Q: What does scalar-relativistic PBE0 give for an isolated system of one neutral germanium atom and one neutral zirconium atom (lowest unrestricted SCF solution located) (remark: unlike r2SCAN's)?
A: The N↑ − N↓ at 1.6 Å separation is 0.00 and the N↑ − N↓ at 2.2 Å separation is 2.

Task: estimate the scalar-relativistic r2SCAN result for an isolated pair of neutral Se and Ag atoms (lowest electronic state found, spin-unrestricted) (remark: spin-contaminated, so the true ground state's may differ).
Answer: N↑ − N↓ at 0.35 Å separation 1

Task: estimate the scalar-relativistic r2SCAN result for an isolated system of one neutral boron atom and one neutral oxygen atom (lowest unrestricted SCF solution located).
Answer: N↑ − N↓ at 0.05 Å separation 1, N↑ − N↓ at 0.07 Å separation 1, N↑ − N↓ at 0.1 Å separation 1, N↑ − N↓ at 0.125 Å separation 1, N↑ − N↓ at 0.15 Å separation 1 and N↑ − N↓ at 0.2 Å separation 1

Q: What does scalar-relativistic ωB97M-V give for an isolated system of one neutral phosphorus atom and one neutral iodine atom (lowest unrestricted SCF solution located) (remark: unlike r2SCAN's)?
A: The N↑ − N↓ at 0.35 Å separation is 0.00.

Q: What does scalar-relativistic r2SCAN give for an isolated pair of neutral Au and Hg atoms (lowest electronic state found, spin-unrestricted) (remark: spin-contaminated, so the true ground state's may differ)?
A: The N↑ − N↓ at 0.45 Å separation is 1 and the N↑ − N↓ at 1.2 Å separation is 1.

Q: What does scalar-relativistic Hartree-Fock give for an isolated system of one neutral chromium atom and one neutral lanthanum atom (lowest unrestricted SCF solution located) (remark: unlike r2SCAN's)?
A: The N↑ − N↓ at 0.4 Å separation is 3, the N↑ − N↓ at 1.3 Å separation is 3, the N↑ − N↓ at 1.4 Å separation is 3, the N↑ − N↓ at 1.5 Å separation is 3 and the N↑ − N↓ at 1.6 Å separation is 3.

Task: estimate the scalar-relativistic Hartree-Fock result for an isolated pair of neutral Sr and Re atoms (lowest electronic state found, spin-unrestricted) (remark: unlike r2SCAN's).
Answer: N↑ − N↓ at 0.35 Å separation 5, N↑ − N↓ at 1.8 Å separation 3, N↑ − N↓ at 2.4 Å separation 5 and N↑ − N↓ at 2.6 Å separation 5

Q: What does scalar-relativistic r2SCAN give for an isolated system of one neutral nickel atom and one neutral iodine atom (lowest unrestricted SCF solution located)?
A: The N↑ − N↓ at 1.4 Å separation is 1, the N↑ − N↓ at 1.5 Å separation is 1, the N↑ − N↓ at 1.6 Å separation is 1, the N↑ − N↓ at 1.8 Å separation is 1, the N↑ − N↓ at 2 Å separation is 1 and the N↑ − N↓ at 2.2 Å separation is 1.

Q: What does scalar-relativistic r2SCAN give for an isolated system of one neutral beryllium atom and one neutral chromium atom (lowest unrestricted SCF solution located) (remark: spin-contaminated, so the true ground state's may differ)?
A: The N↑ − N↓ at 0.45 Å separation is 0.00, the N↑ − N↓ at 0.5 Å separation is 0.00, the N↑ − N↓ at 0.6 Å separation is 0.00, the N↑ − N↓ at 0.7 Å separation is 0.00, the N↑ − N↓ at 0.8 Å separation is 0.00 and the N↑ − N↓ at 0.9 Å separation is 0.00.

Task: estimate the scalar-relativistic Hartree-Fock result for an isolated system of one neutral indium atom and one neutral tellurium atom (lowest unrestricted SCF solution located) (remark: unlike r2SCAN's).
Answer: N↑ − N↓ at 0.6 Å separation 7

Task: estimate the scalar-relativistic r2SCAN result for an isolated system of one neutral rubidium atom and one neutral lutetium atom (lowest unrestricted SCF solution located) (remark: spin-contaminated, so the true ground state's may differ).
Answer: N↑ − N↓ at 1.2 Å separation 0.00, N↑ − N↓ at 1.3 Å separation 0.00, N↑ − N↓ at 1.4 Å separation 0.00 and N↑ − N↓ at 1.5 Å separation 0.00

Q: What does scalar-relativistic r2SCAN give for an isolated pair of neutral O and Hf atoms (lowest electronic state found, spin-unrestricted) (remark: spin-contaminated, so the true ground state's may differ)?
A: The N↑ − N↓ at 0.6 Å separation is 0.00, the N↑ − N↓ at 0.7 Å separation is 0.00, the N↑ − N↓ at 0.8 Å separation is 0.00, the N↑ − N↓ at 1.1 Å separation is 0.00, the N↑ − N↓ at 1.2 Å separation is 0.00 and the N↑ − N↓ at 1.3 Å separation is 0.00.

Q: What does scalar-relativistic MP2 give for an isolated pair of neutral Mn and Bi atoms (lowest electronic state found, spin-unrestricted) (remark: unlike r2SCAN's)?
A: The N↑ − N↓ at 0.7 Å separation is 0.00 and the N↑ − N↓ at 1.8 Å separation is 2.

Task: estimate the scalar-relativistic r2SCAN result for an isolated pair of neutral F and As atoms (lowest electronic state found, spin-unrestricted).
Answer: N↑ − N↓ at 1 Å separation 2, N↑ − N↓ at 1.1 Å separation 2, N↑ − N↓ at 1.2 Å separation 2, N↑ − N↓ at 1.3 Å separation 2, N↑ − N↓ at 1.4 Å separation 2 and N↑ − N↓ at 1.5 Å separation 2

Task: estimate the scalar-relativistic r2SCAN result for an isolated system of one neutral krypton atom and one neutral zirconium atom (lowest unrestricted SCF solution located).
Answer: N↑ − N↓ at 0.3 Å separation 2, N↑ − N↓ at 0.35 Å separation 0.00, N↑ − N↓ at 0.4 Å separation 0.00, N↑ − N↓ at 0.45 Å separation 0.00, N↑ − N↓ at 0.5 Å separation 2 and N↑ − N↓ at 0.6 Å separation 0.00

Q: What does scalar-relativistic LDA give for an isolated system of one neutral cesium atom and one neutral lanthanum atom (lowest unrestricted SCF solution located) (remark: unlike r2SCAN's)?
A: The N↑ − N↓ at 0.35 Å separation is 2, the N↑ − N↓ at 0.45 Å separation is 0.00, the N↑ − N↓ at 0.7 Å separation is 2, the N↑ − N↓ at 0.8 Å separation is 2, the N↑ − N↓ at 1.3 Å separation is 2 and the N↑ − N↓ at 1.4 Å separation is 0.00.

Q: What does scalar-relativistic r2SCAN give for an isolated system of one neutral boron atom and one neutral nitrogen atom (lowest unrestricted SCF solution located) (remark: spin-contaminated, so the true ground state's may differ)?
A: The N↑ − N↓ at 0.07 Å separation is 0.00, the N↑ − N↓ at 0.1 Å separation is 0.00, the N↑ − N↓ at 0.15 Å separation is 0.00, the N↑ − N↓ at 0.9 Å separation is 0.00, the N↑ − N↓ at 1 Å separation is 0.00 and the N↑ − N↓ at 1.1 Å separation is 0.00.

Task: estimate the scalar-relativistic Hartree-Fock result for an isolated system of one neutral iron atom and one neutral nickel atom (lowest unrestricted SCF solution located) (remark: unlike r2SCAN's).
Answer: N↑ − N↓ at 0.35 Å separation 4, N↑ − N↓ at 0.5 Å separation 4, N↑ − N↓ at 1.2 Å separation 4, N↑ − N↓ at 1.4 Å separation 6, N↑ − N↓ at 1.5 Å separation 6 and N↑ − N↓ at 1.6 Å separation 6

Task: estimate the scalar-relativistic Hartree-Fock result for an isolated system of one neutral potassium atom and one neutral tantalum atom (lowest unrestricted SCF solution located) (remark: unlike r2SCAN's).
Answer: N↑ − N↓ at 1 Å separation 4, N↑ − N↓ at 1.1 Å separation 4, N↑ − N↓ at 2 Å separation 6 and N↑ − N↓ at 2.2 Å separation 6

Task: estimate the scalar-relativistic r2SCAN result for an isolated pair of neutral In and Bi atoms (lowest electronic state found, spin-unrestricted) (remark: spin-contaminated, so the true ground state's may differ).
Answer: N↑ − N↓ at 0.45 Å separation 0.00 and N↑ − N↓ at 0.5 Å separation 0.00

Task: estimate the scalar-relativistic r2SCAN result for an isolated pair of neutral Na and Si atoms (lowest electronic state found, spin-unrestricted).
Answer: N↑ − N↓ at 0.35 Å separation 1, N↑ − N↓ at 0.4 Å separation 1, N↑ − N↓ at 0.45 Å separation 1, N↑ − N↓ at 0.5 Å separation 1, N↑ − N↓ at 0.6 Å separation 1 and N↑ − N↓ at 0.7 Å separation 1

Q: What does scalar-relativistic MP2 give for an isolated system of one neutral neon atom and one neutral hafnium atom (lowest unrestricted SCF solution located) (remark: unlike r2SCAN's)?
A: The N↑ − N↓ at 0.7 Å separation is 0.00, the N↑ − N↓ at 1 Å separation is 2, the N↑ − N↓ at 1.1 Å separation is 2, the N↑ − N↓ at 1.2 Å separation is 2, the N↑ − N↓ at 1.3 Å separation is 2 and the N↑ − N↓ at 1.4 Å separation is 2.

Q: What does scalar-relativistic r2SCAN give for an isolated system of one neutral beryllium atom and one neutral calcium atom (lowest unrestricted SCF solution located)?
A: The N↑ − N↓ at 0.07 Å separation is 6, the N↑ − N↓ at 0.1 Å separation is 4, the N↑ − N↓ at 0.125 Å separation is 4, the N↑ − N↓ at 0.15 Å separation is 2, the N↑ − N↓ at 0.2 Å separation is 2 and the N↑ − N↓ at 0.25 Å separation is 2.

Q: What does scalar-relativistic r2SCAN give for an isolated system of one neutral antimony atom and one neutral lutetium atom (lowest unrestricted SCF solution located)?
A: The N↑ − N↓ at 0.4 Å separation is 0.00, the N↑ − N↓ at 0.45 Å separation is 0.00, the N↑ − N↓ at 0.5 Å separation is 2, the N↑ − N↓ at 0.6 Å separation is 2, the N↑ − N↓ at 0.7 Å separation is 2 and the N↑ − N↓ at 0.8 Å separation is 2.

Q: What does scalar-relativistic MP2 give for an isolated system of one neutral scandium atom and one neutral bromine atom (lowest unrestricted SCF solution located) (remark: unlike r2SCAN's)?
A: The N↑ − N↓ at 1.3 Å separation is 0.00, the N↑ − N↓ at 2 Å separation is 0.00 and the N↑ − N↓ at 2.2 Å separation is 0.00.

Task: estimate the scalar-relativistic MP2 result for an isolated system of one neutral iron atom and one neutral tellurium atom (lowest unrestricted SCF solution located) (remark: unlike r2SCAN's).
Answer: N↑ − N↓ at 1 Å separation 0.00, N↑ − N↓ at 1.3 Å separation 0.00, N↑ − N↓ at 1.4 Å separation 0.00 and N↑ − N↓ at 1.5 Å separation 0.00

Q: What does scalar-relativistic r2SCAN give for an isolated system of one neutral fluorine atom and one neutral iodine atom (lowest unrestricted SCF solution located)?
A: The N↑ − N↓ at 1.8 Å separation is 0.00.

Task: estimate the scalar-relativistic r2SCAN result for an isolated system of one neutral phosphorus atom and one neutral lutetium atom (lowest unrestricted SCF solution located).
Answer: N↑ − N↓ at 1.2 Å separation 2, N↑ − N↓ at 1.3 Å separation 0.00, N↑ − N↓ at 1.8 Å separation 0.00, N↑ − N↓ at 2 Å separation 0.00 and N↑ − N↓ at 2.2 Å separation 0.00

Q: What does scalar-relativistic Hartree-Fock give for an isolated system of one neutral cobalt atom and one neutral silver atom (lowest unrestricted SCF solution located) (remark: unlike r2SCAN's)?
A: The N↑ − N↓ at 1.8 Å separation is 4, the N↑ − N↓ at 2 Å separation is 4 and the N↑ − N↓ at 2.2 Å separation is 4.

Task: estimate the scalar-relativistic r2SCAN result for an isolated pair of neutral Pd and Ag atoms (lowest electronic state found, spin-unrestricted).
Answer: N↑ − N↓ at 0.35 Å separation 3, N↑ − N↓ at 0.4 Å separation 5, N↑ − N↓ at 0.45 Å separation 5, N↑ − N↓ at 0.5 Å separation 5, N↑ − N↓ at 0.6 Å separation 1 and N↑ − N↓ at 0.7 Å separation 1

Task: estimate the scalar-relativistic Hartree-Fock result for an isolated system of one neutral sodium atom and one neutral indium atom (lowest unrestricted SCF solution located) (remark: unlike r2SCAN's).
Answer: N↑ − N↓ at 0.45 Å separation 2

Q: What does scalar-relativistic r2SCAN give for an isolated system of one neutral scandium atom and one neutral strontium atom (lowest unrestricted SCF solution located) (remark: spin-contaminated, so the true ground state's may differ)?
A: The N↑ − N↓ at 0.35 Å separation is 1, the N↑ − N↓ at 2.6 Å separation is 1, the N↑ − N↓ at 2.8 Å separation is 1 and the N↑ − N↓ at 3 Å separation is 1.